{"compound": "amorphous InGaZnO4 of low density (5.53 g/cm³)", "system": "O atom (neighbours Ga at 1.89 Å (which has 5 O), Zn at 2.02 Å (4 O), In at 2.04 Å (5 O)), defect-free, quenched sample 7", "method": "r2SCAN ΔSCF", "remark": "not checked against measurements; a learned potential made the glass", "core-level O 1s binding-energy shift (relative to its element's mean in the defect-free film) [eV]": -0.02}